DFT results

With r2SCAN+rVV10, we obtain for AlAs4Na (102) in Pnma a specific surface energy of 0.75 J/m^2.

Calculations on Ge2Mn3Sn (20-21) in P6/mmm with DFT (r2SCAN) yield a specific surface energy of 1.12 J/m^2.

Calculations on BiF2O (121) in P-1 with r2SCAN+rVV10 (remark: may be polar) yield a specific surface energy of 0.53 J/m^2.

With DFT (r2SCAN), we obtain for Mg3Sb2 (100) in Fdd2 a specific surface energy of 0.45 J/m^2.

With r2SCAN+rVV10, we obtain for Br3I3NbTl (10-10) in R3 a specific surface energy of 0.19 J/m^2.

Calculations on AgCa3ClF3H (107) in Imm2 with DFT (r2SCAN) (remark: may be polar) yield a specific surface energy of 0.45 J/m^2.

Calculations on FeNbOsSb2Ta (021) in Pmm2 (no spin) with DFT (r2SCAN) (remark: may be polar) yield a specific surface energy of 2.20 J/m^2.

With DFT (r2SCAN), we obtain for OsS2 (100) in Pnnm a specific surface energy of 1.66 J/m^2.

With DFT (r2SCAN), we obtain for AuMg2 (201) in P4/nmm a specific surface energy of 0.77 J/m^2.

Calculations on Ge2Li3Sn (131) in Cmmm with r2SCAN+rVV10 yield a specific surface energy of 0.67 J/m^2.

With r2SCAN+rVV10, we obtain for LiO2Sb (100) in C2/c a specific surface energy of 0.20 J/m^2.

Calculations on AgCaLaSSe2 (101) in Pnma with DFT (r2SCAN) yield a specific surface energy of 0.53 J/m^2.

With DFT (r2SCAN), we obtain for Ca2NNa2 (0001) in R-3m a specific surface energy of 0.26 J/m^2.

With r2SCAN+U, we obtain for MoO (201) in P42/mmc a specific surface energy of 1.26 J/m^2.

With DFT (r2SCAN), we obtain for the (010) surface of AuSi2As2P in Cmc21 a specific surface energy of 0.47 J/m^2.

Calculations on Se4Ti3 (10-10) in P63/m with r2SCAN+D4 yield a specific surface energy of 0.73 J/m^2.

With r2SCAN+rVV10, we obtain for Li2Se3Ti (021) in C2/m a specific surface energy of 0.48 J/m^2.

Calculations on Ir2O4Sr (001) in P21/m with DFT (r2SCAN) yield a specific surface energy of 1.06 J/m^2.

Calculations on Au4Ga6K (103) in I4/mmm with DFT (r2SCAN) yield a specific surface energy of 0.65 J/m^2.

Calculations on the (01-11) surface of Cu37Ga9Si6 in P3 with DFT (r2SCAN) yield a specific surface energy of 1.32 J/m^2.

With DFT (r2SCAN), we obtain for CaO3Sn (010) in Pnma a specific surface energy of 1.39 J/m^2.

With DFT (r2SCAN), we obtain for As2Si5 (010) in Cmcm a specific surface energy of 0.77 J/m^2.

With r2SCAN+rVV10, we obtain for Cl2F3KMoO (1-11) in P-1 a specific surface energy of 0.17 J/m^2.

With DFT (r2SCAN), we obtain for the (121) surface of Ag2CdSiTe4 in I-4 a specific surface energy of 0.35 J/m^2.